Simulation summary

Compound	Space group	Case	Theory	Remark	Result
Mg5Y3	#65	calcium substitutional on magnesium (Ca_Mg) (site 3 of 3), 1/20 substitution	r2SCAN	-	density of states within about 0.4 eV of the Fermi level 0.786 states/eV per atom
Y3Ru2Ni	#123	neutral ruthenium vacancy (V_Ru), 24-atom supercell, referenced to the pure elements	PBEsol	-	formation energy 0.47 eV
MgSc4Ag5	#123	neutral silver vacancy (V_Ag) (site 3 of 3), periodic cell with 40 atoms	PBEsol	-	density of states within about 0.4 eV of the Fermi level 0.905 states/eV per atom
Zr2Sn	#62	neutral zirconium vacancy (V_Zr) (site 1 of 2), in the zirconium-rich limit, using a cell of 24 atoms	WC	doubtful: it includes the strain energy of another functional's geometry	formation energy 2.48 eV